| crystal | symmetry | case | theory | remark | result |
|---|---|---|---|---|---|
| 3C-carborundum | F-43m, No. 216 | migration of the P interstitial, path: the lowest for long-range travel, charge +1 | DFT (PBEsol) | a change of spin could lower the barrier; a rival form or path lies close; not checked against measurements | lowest principal value of the migration dipole tensor, P_saddle − ⟨P_ground⟩ with the ground state averaged over its orientations (positive when it dilates the lattice) -17.1 eV; intermediate principal component of the activation elastic dipole, saddle point minus orientation-averaged ground state (positive if it expands the crystal) -11.0 eV; largest eigenvalue of ΔPij = Pij(saddle) − ⟨Pij(ground state)⟩ averaged over orientations (positive for lattice expansion) 5.1 eV |
| (Zn, Zr)-codoped w-AlN with Zn on 8.33% and Zr on 8.33% of cation sites | - | (0001) film at 0% biaxial strain, one quasi-random Al40Zn4Zr4N48 cell, single domain | DFT-LDA | not checked against measurements | elastic tensor component C11 351 GPa; elastic tensor component C12 148 GPa; elastic tensor component C13 122 GPa; elastic tensor component C33 310 GPa; elastic tensor component C44 99 GPa |